- alpha-Al2O3 in R-3c, Ge on Al's site next to Mg on Al's site, in its lowest form at each charge: HSEsol (remark: the supercell may bias an open shell's anisotropy; not checked against measurements) dΔE_f/dε for (001) in-plane biaxial strain (positive in tension), q = +1, εF = 0 at the VBM -73 meV/%, strain sensitivity of the defect formation energy under [100] uniaxial tensile stress, signed minimum over orientations (q = +1, Fermi level at VBM) -44 meV/%, upper limit over orientations of the formation energy vs. tensile strain slope, uniaxial stress along [100], charge +1, Fermi energy at the valence band edge 0 meV/%
- ordered Hf0.5Zr0.5O2 in Pc, monoclinic, (Ti_Hf + Ga_Hf) complex, ordered alloy, lowest-energy configuration for each charge state: HSE06 hybrid DFT (remark: the pair may not be bound; the supercell may bias an open shell's anisotropy; not checked against measurements) dΔE_f/dε for (001) in-plane biaxial strain (positive in tension), q = -2, εF = 0 at the VBM -3 meV/%, strain sensitivity of the charged-state formation energy at the VBM, q = -2, uniaxial tensile stress along [100], signed per unit tensile strain 9 meV/%